La3Mn4Sn4 (space group Immm) was studied in r2SCAN, where its field gradient Vzz (Mn) equals -3.05 ×10²¹ V/m², its field gradient's asymmetry (Mn) equals 0.49, its quadrupole coupling size (Mn) equals 24.3 MHz and its highest NQR line (Mn) equals 6.99 MHz. BaBiNbO6 (space group P-31c) was studied in r2SCAN, where its field gradient Vzz (Ba) equals -2.72 ×10²¹ V/m², its field gradient's asymmetry (Ba) equals 0.00, its quadrupole coupling size (Ba) equals 15.5 MHz, its highest NQR line (Ba) equals 7.75 MHz, its field gradient Vzz (Bi) equals 4.13 ×10²¹ V/m² and its field gradient's asymmetry (Bi) equals 0.00. Within r2SCAN, Co2CrTe6 (space group R3) is found to have a field gradient Vzz (Cr) of 0.67 ×10²¹ V/m², a field gradient's asymmetry (Cr) of 0.00, a quadrupole coupling size (Cr) of 2.44 MHz and a highest NQR line (Cr) of 1.22 MHz. Within r2SCAN, Al2Cu9Ge (space group P4/mmm) is found to have a field gradient Vzz (Al) of 0.00 ×10²¹ V/m².